| Compound | Case | Functional | Remark | C_Q(¹⁷O) [MHz] | η_Q |
|---|---|---|---|---|---|
| amorphous InGaZnO4 | O atom (bonded to 1 In, 1 Ga and 2 Zn at 1.86 to 2.23 Å), defect-free, quenched sample 5 | DFT-r2SCAN | such values missed their lab check; a learned potential made the glass | -1.90 | 0.12 |